Within CCSD(T) with measured sublimation enthalpies, the reaction 2 WOF4(g) + 3 SiCl4(g) + 6 H2(g) → W(s) + WO2F2(g) + 3 SiF2(g) + 12 HCl(g) is found to have a reaction enthalpy at 298 K of 8.71 eV.

the overall reaction TiI4(g) + 4 SiH2Cl2(g) = TiSi2(s) + 2 SiI2(g) + 8 HCl(g) was studied in ωB97M-V with measured sublimation enthalpies and rev-vdW-DF2's formation energy of the solid (remark: this method missed its lab check), where its reaction enthalpy at 298 K equals 7.77 eV.

Within ωB97M-V with measured sublimation enthalpies, the net reaction Rh(CH2CHCH2)(CO)2(g) + 8H2O(g) = Rh(s) + 5CO2(g) + (21/2)H2(g) (remark: this method missed its lab check) is found to have a reaction enthalpy at 298 K of 1.55 eV.

Within ωB97M-V with measured sublimation enthalpies, the reaction Pt(CH3)3Cp(g) + 23 O3(g) → Pt(s) + 8 CO2(g) + 23 O2(g) + 7 H2O(g) (remark: this method missed its lab check) is found to have a reaction enthalpy at 298 K of -95.35 eV.

the reaction Ru(hfac)2(CO)2(g) + SiH4(g) → Ru(s) + SiH3OC(CF3)(CHC(CF3)(O))(g) + Hhfac(g) + 2 CO(g) (Hhfac: hexafluoroacetylacetone (enol), hfac: hexafluoroacetylacetonate) was studied in ωB97M(2) with measured sublimation enthalpies (remark: the same calculation in ωB97M-V missed its lab check), where its reaction enthalpy at 298 K equals 1.28 eV.

the reaction Ni(CH2CHCH2)Cp(g) → Ni(s) + CpH(g) + 1/2 CH2CHCHCH2(g) + 1/2 C2H2(g) was studied in CCSD(T) with measured sublimation enthalpies, where its reaction enthalpy at 298 K equals 1.09 eV.

the reaction Co(acac)2(g) + 4 SiH3Cl(g) → CoSi2(s) + 3/2 CH3CCC(CH3)O(g) + 2 SiCl2(g) + 5/2 CO(g) + 17/2 H2(g) (acac: acetylacetonate) was studied in ωB97M-V with measured sublimation enthalpies and rev-vdW-DF2's formation energy of the solid (remark: this method missed its lab check), where its reaction enthalpy at 298 K equals 6.68 eV.

the reaction Ru(chd)(CO)3(g) + Al(C2H5)3(g) → RuAl(s) + chd(g) + 3 C2H4(g) + 3 CO(g) + 3/2 H2(g) (chd: 1,3-cyclohexadiene) was studied in ωB97M(2) with measured sublimation enthalpies and rev-vdW-DF2's formation energy of the solid (remark: the same calculation in ωB97M-V missed its lab check), where its reaction enthalpy at 298 K equals 3.52 eV.